At the r²SCAN+rVV10 level, chalcopyrite SnZnP$_2$ shows a V/N of 22.4 Å3/atom.
According to r²SCAN+rVV10, the (102) facet of magnesium zinc sulfide MgZnS$_2$ in I$\bar{4}$2d, #122 has a surface energy σ of 0.72 J m-2.
According to HSE06, Cd$_2$Sb$_2$O$_7$ in P3$_1$21, #152 has a computed E$_g$ of 2.63 eV.
According to HSE06+D3, Tl4In2Se5 in P4132 has a computed smallest direct gap of 1.35 eV, a computed energy gap including spin-orbit interaction of 1.04 eV, a crystal density of 6.58 g/cm3 and an energy relative to the most stable decomposition products of 157 meV per atom.
At the r²SCAN+U level, the copper chromium oxide CuCr$_2$O$_4$ in Pnma, #62 shows a stabilisation energy of spiral magnetic order with respect to the lowest-energy collinear order of 0.0 meV per magnetic atom, a spin-spiral rotation angle per unit length of 0 ° per nm and an angular deviation δθ from collinearity for the nearest twisted spin pair in the magnetic spiral of 0.00 degrees.
According to r²SCAN+U, the calcium cobalt aluminum oxide Ca$_2$CoAlO$_5$ in P2$_1$/c, #14 has a formation energy per atom of -2.75 eV per atom.
At the r2SCAN level, the cobalt nickel boride Co$_2$NiB$_2$ in Pnnm, #58 shows a V/N of 8.3 Å3/atom.
According to r²SCAN+rVV10, Sc$_3$Si$_4$Bi$_3$ in P2/m, #10 has a formation energy per atom of -0.47 eV per atom.
At the r²SCAN+U+rVV10 level, NiSbO(PO4) in P212121 shows a crystal density of 5.04 g/cm3 and an energy relative to the most stable decomposition products of 88 meV per atom.
According to r²SCAN+rVV10, CaSnN2 in R-3m has a crystal density of 5.99 g/cm3 and an atomization energy per atom of 4.52 eV per atom.
At the r2SCAN level, Ti$_3$Nb$_2$Mn$_6$Zn intermetallic in P$\bar{3}$m1, #164 shows a V/N of 14.8 Å3/atom.
At the r2SCAN level, the magnesium tantalum oxide MgTaO in Cm, #8 shows a formation energy per atom of -1.93 eV per atom.
According to r2SCAN, Si$_{10}$B$_{11}$ in P$\bar{1}$, #2 (non-spin-polarized) has a formation energy per atom of 0.06 eV per atom.
According to r2SCAN, Be4Ge5As6Po in F-43m has a formation energy per atom of -0.17 eV per atom.
According to r2SCAN, the gallium titanium nitride GaTiN$_2$ in Amm2, #38 (non-spin-polarized) has a formation energy per atom of -1.14 eV per atom.
According to r²SCAN+U, the nickel iron oxide Ni$_7$Fe$_{10}$O$_{24}$ in C2/m, #12 has a maximum atomic magnetic moment μ$_{max}$ of 3.86 Bohr magnetons, a μ_0M_s of 0.00 T, an abs((N_↑ − N_↓)/(N_↑ + N_↓)) at E$_F$ of 100 % and an E(lowest non-FM order) − E(FM) of -165 meV per magnetic atom.
According to r2SCAN, BaTa3Zn5 in P-3m1 has a crystal density of 8.47 g/cm3, an energy relative to the most stable decomposition products of 48 meV per atom, an atomization energy per atom of 3.82 eV per atom and a N(E$_F$) of 0.53 per eV per atom.
At the r2SCAN level, Mo9Ge in P4/n shows a crystal density of 10.04 g/cm3, an energy relative to the most stable decomposition products of 60 meV per atom, an atomization energy per atom of 5.46 eV per atom and a N(E$_F$) of 0.46 per eV per atom.
At the r2SCAN level, CrScCAs in P6$_3$mc, #186 shows a net magnetization of 0.00 Bohr magnetons per atom.
According to r2SCAN, the (01$\bar{1}$2) facet of cobalt molybdenum nitride Co$_3$MoN$_4$ in R3m, #160 (remark: perhaps lowered by a distortion) has a surface energy σ of 1.77 J m-2.
At the HSE06 level, Ag2CdSiSeS3 in Cm shows a computed E$_g$ of 1.86 eV.
According to r2SCAN, the niobium tungsten cobalt boride NbW$_2$CoB$_3$ in Cmcm, #63 has a formation energy per atom of -0.53 eV per atom.
According to r2SCAN, In in R-3m (no spin) has a formation energy per atom of 0.00 eV per atom.
According to r2SCAN, Nb$_2$Sc$_2$Fe$_2$Ba$_3$As$_2$N$_6$S in I4/mmm, #139 has a net magnetization of 0.00 Bohr magnetons per atom.